{"compound": "LiBa₂AgP₂", "space_group": "No. 187", "system": "in the LiBa₂AgAs₂ lattice", "method": "DFT-r2SCAN", "average nearest-neighbor distance [Å]": 2.938, "⟨dNN⟩ (P site, 3-fold coordination) [Å]": 2.670}
{"compound": "Rb₂AuCuSe₂", "space_group": "No. 12", "system": "ε_[001] = +2%, uniaxial", "method": "DFT-r2SCAN", "calculated electronic band gap [eV]": 1.74}
{"compound": "Nb₂Pt", "space_group": "No. 140", "system": "under biaxial strain of -1.6% in the (001) plane", "method": "MS-PBEl", "volume [A^3/atom]": 17.1}
{"compound": "PbSi₆C₇", "space_group": "No. 119", "method": "DFT-HSE06", "calculated lowest direct bandgap [eV]": 1.619}
{"compound": "BaNiF6", "space_group": "R-3m", "system": "+2% uniaxial strain along [1-100]", "method": "DFT-r2SCAN", "remark": "without LO-TO splitting", "maximum zone-center phonon frequency (no LO-TO splitting) [cm⁻¹]": 632}
{"compound": "CaPtCu₂", "space_group": "No. 160", "method": "DFT-r2SCAN", "calculated electronic band gap [eV]": 0.00}
{"compound": "TiGaSi", "space_group": "No. 63", "system": "at 9 GPa", "method": "PET-OMat-S (machine-learned potential)", "volume [A^3/atom]": 14.2}
{"compound": "AsP₃O₄F₄", "space_group": "No. 1", "method": "rVV10", "ΔHf [eV atom⁻¹]": -1.90}